DFT results

Calculations on Cs2RbTaS2Se2 (Fmm2) with HSE06 yield a cell parameter a of 10.87 angstrom, a unit-cell edge length b of 13.39 angstrom, a lattice parameter c of 8.508 angstrom, a theoretical density of 4.048 g cm⁻³ and a ⟨dNN⟩ of 2.753 angstrom.
Calculations on hcp Co with r²SCAN (remark: doubtful) yield an average Fermi velocity of 3.595 10⁵ m/s.
Calculations on Nb3MoAs6 (Cm) (at 3 GPa) with r²SCAN yield a cell parameter a of 13.52 angstrom, a unit-cell edge length b of 3.312 angstrom, a lattice parameter c of 9.836 angstrom, a theoretical density of 7.492 g cm⁻³, a ⟨dNN⟩ of 2.541 angstrom and a minimum distance from Nb to its nearest neighbors of 2.547 angstrom.
Calculations on C6H4Br2O2Se (Pc, No. 7) (under an applied pressure of 1 GPa) with r²SCAN+D3(BJ) yield a lowest optical-branch frequency at the BZ center (negative for an imaginary mode) of 26.75 cm⁻¹.
With r²SCAN, we obtain for RuInO4 (P21/c) a magnetic moment of 0.48 Bohr magnetons per atom.
Calculations on Pd4Cu3Ge (I4/mmm, No. 139) with r²SCAN yield a mean density of states in a window of roughly ±0.2 eV centred on EF of 0.307 states/eV per atom.
Calculations on C12O12Ru4S4 (I-43m, No. 217) (under an applied pressure of 1.5 GPa) with GW (G₀W₀@PBE) yield a calculated band gap of 4.16 eV.
With PBEsol, we obtain for Ga3Al2As2Sb3 (I-4m2, No. 119) a bulk elastic modulus of 58 GPa.
Calculations on Na5BiO5 (C2/m, No. 12) with PBEsol yield a cell volume per atom of 13.9 Å^3/atom.
With r²SCAN, we obtain for Fe4Ir2GaSn (P-4m2) a bulk elastic modulus of 187 GPa.
Calculations on Ir4CoAl5 (P4/mmm, No. 123) ((001)-plane biaxial strain: -1.2%) with MS2 yield a calculated band gap of 0.00 eV.
Calculations on hexagonal Ce2O3 ((11-20) in-plane biaxial strain of -4.5%, no out-of-plane cell relaxation) with HSE06 yield a largest on-site spin moment of 0.968 μB.
Calculations on YNbCN (P-6m2, No. 187) with PBEsol yield a calculated band gap of 0.00 eV.
With HSE06, we obtain for Cr2MoVN4 (P-6m2, No. 187) ((0001)-plane biaxial strain: -1.5%) a calculated band gap of 0.00 eV.
With LAK, we obtain for Ta3Ti5 (R32, No. 155) (remark: doubtful: it includes the strain energy of another functional's geometry) a formation energy per atom of 0.14 eV atom⁻¹.
With PBE0, we obtain for C8H6Te2 (P2_1/c, No. 14) a calculated band gap of 3.35 eV.